Simulation summary

Formula, Symmetry, Functional, Remark, Result
FeRu3Al12, "Amm2, No. 38", B1WC, -, median optical excitation energy 3.749 eV
Hg2Be3Se3Te2, "Cm, No. 8", r²SCAN, -, median optical excitation energy 4.817 eV
Bi4SnSiO10, Cm, evGW@r2SCAN, -, median optical excitation energy 8.552 eV
MgZn3Cd2S4Se2, P1, HSE06, -, "median optical excitation energy 7.193 eV; energy of mixing ΔE_mix (reference states: Mg2CdS2Se and Zn2CdS2Se, both in space group Cmc21) 2.597 meV per atom"
Pb8Se3Te2S3, P2/m, HSE06, -, median optical excitation energy 2.960 eV
Al4TeSeS2, Cm, rev-vdW-DF2, -, median optical excitation energy 4.926 eV
CsOsF6, "R-3m, No. 166", PBEsol, doubtful: two programs disagree under PBEsol, median optical excitation energy 10.23 eV
Bi2TaNbO8, "P2, No. 3", PBEsol, -, median optical excitation energy 5.896 eV
triclinic CaGe2O5, -, evGW0@r2SCAN, -, median optical excitation energy 12.62 eV
BePb3S4, "P-43m, No. 215", rMGGAC, doubtful: so small a gap may close between the k-points, median optical excitation energy 4.729 eV
BeS, "P42/mnm, No. 136", PBEsol, -, median optical excitation energy 7.194 eV
RhAsP, "P21/c, No. 14", HSE06+BSE, -, median optical excitation energy 3.343 eV
IrP2, P21/c, LC-ωPBE, -, median optical excitation energy 10.08 eV
SrTe3, "P-421m, No. 113", HSE06, -, median optical excitation energy 3.493 eV
BaSrIn4O8, "Pm, No. 6", TASK, -, median optical excitation energy 10.53 eV
Hg2V2O7, "C2/m, No. 12", PBEsol, -, median optical excitation energy 5.047 eV